Simulation summary

| Compound | System | Method | Remark | Result |
|---|---|---|---|---|
| slab model of the monoclinic Hf$_{0.5}$Zr$_{0.5}$O$_2$ (001) surface (P21/c, free-standing, 6 cation layers) | Hf/Zr alternating planes, 2×1 cell, bare surfaces, 2 Lu_Hf and 1 V_O per 53 Å² cell, dopants in the surface cation layer of the face whose vacuum level was lower before doping | PBEsol on r2SCAN+rVV10 geometries | not checked against measurements | E$_{sol}$, Lu from bixbyite Lu$_2$O$_3$, monoclinic HfO$_2$ given off -0.073 eV per Lu; change in vacuum level difference upon doping (initially higher-E$_{vac}$ face minus initially lower-E$_{vac}$ face) 0.41 eV |
| freestanding (100)-oriented HfO$_2$ thin film 6 cation layers thick, cut from the ferroelectric orthorhombic Pca2_1 phase | polar c axis, 1×2 surface cell (51 Å²), unpassivated, 2 Lu_Hf + 1 V_O per cell, Lu in the surface cation layer | r2SCAN on r2SCAN+rVV10 geometries | not checked against measurements; the doped film is only metastable | E$_{sol}$, Lu from bixbyite Lu$_2$O$_3$, monoclinic HfO$_2$ given off 0.229 eV per Lu; doping-induced change in the vacuum level difference (dopant-side surface minus opposite surface) -0.71 eV |